Simulation summary

We ran r2SCAN on a (01-18)-oriented H6 Lu1 N3 surface (No. 167) and found that its semilocal ionization energy is 5.39 eV and its semilocal EA is 1.62 eV.
We ran r2SCAN on a (100)-oriented Co1 P1 Ru1 Si1 surface (No. 31) (spin-paired calculation) and found that its E_vac − EF is 4.8 eV.
When Bi18 C1 In5 Zr30 (No. 162) is calculated with r2SCAN, the theoretical density is 9.52 g/cm3, the energy relative to competing phases is 28 meV per atom, the cohesive energy (E_coh) is 4.76 eV atom⁻¹ and the N(EF) is 0.42 per eV per atom.
When Ca1 Cr3 Na4 O12 (No. 206) is calculated with r2SCAN, the volume is 13 Å^3/atom.
We ran r2SCAN on Tl2InTi15O12Te6 (P4/mmm) and found that its heat of formation is -2.0 eV atom⁻¹.
When the (201) surface of ZrFe4P2 (P42/mnm) is calculated with r2SCAN, the surface energy is 1.9 J m-2.
When a (11-21)-oriented Al1 Fe2 Ta4 surface (No. 191) is calculated with r2SCAN, the surface energy is 2.7 J m-2.
We ran an optimally tuned hybrid (PBE-based, with a spin-orbit correction) on B1 Li1 O5 Te1 (No. 14) and found that its min. direct gap minus Eg (optimally tuned hybrid DFT) is 0.00 eV.
When the (0001) surface of WSi2N4 (P63/mmc) is calculated with r2SCAN+rVV10, the ionization energy is 5.2 eV.
When Mg2 Sb2 Sr6 Te5 (No. 164) is calculated with r2SCAN+rVV10, the computed band gap is 1.6 eV.
We ran PBEsol on H in an interstitial position in Al2 Re3 Si4 (No. 12) and found that its binding energy of a single interstitial H atom is -1.26 eV, its ΔV on adding one H atom is 5.2 Å³ and its net cell magnetic moment change ΔM for one added H atom is 0.00 μ_B.
When Hf4 N10 Sc2 Ta1 Ti1 (No. 8) is calculated with r2SCAN, the volume is 12 Å^3/atom.
When B7 Be1 La2 (No. 62) is calculated with r2SCAN+rVV10, the volume is 12 Å^3/atom.
When Ba1 Bi1 Li1 Se1 Sr1 (No. 129) is calculated with r2SCAN, the B0 is 34 GPa.
We ran r2SCAN on B2 C2 Mg1 (No. 167) and found that its B0 is 162 GPa.
When Sc4 Sn3 (No. 220) is calculated with r2SCAN+rVV10, the heat of formation is -0.8 eV atom⁻¹.
When In3 La3 Pt2 Ru1 (No. 189) is calculated with r2SCAN, the volume is 24 Å^3/atom.
We ran r2SCAN+rVV10 on Cu1 Ga1 S1 Te1 (No. 9) and found that its volume is 22 Å^3/atom.
We ran r2SCAN, without spin-orbit coupling, at 300 K on Al1 Cu3 O6 Sc2 (No. 167) and found that its electron effective mass for density of states calculations is 5.79 mₑ and its hole DOS mass is 5.44 mₑ.
We ran r2SCAN, with faces that a learned potential relaxed and DFT didn't on R-Nb2O5 (C2/m) and found that its 5 nm particle formation energy from slabs optimized with a machine learning potential rather than DFT is -2.779 eV atom⁻¹.
When Ga1 Hf1 Ru2 (No. 166) is calculated with r2SCAN, the net spin moment is 0.0 μB per atom.
We ran r2SCAN on Ta19C20 (I4/m) and found that its volume is 11 Å^3/atom.
We ran r2SCAN on a (001)-oriented Al1 Fe6 Ge1 surface (No. 59) (slab: large) and found that its r²SCAN adsorption energy of O is -0.82 eV.
We ran r2SCAN+rVV10 on Se16 Sn1 Tc1 Ti2 Zr4 (No. 12) (remark: the magnetic order is undecided) and found that its net spin moment is 0.1 μB per atom.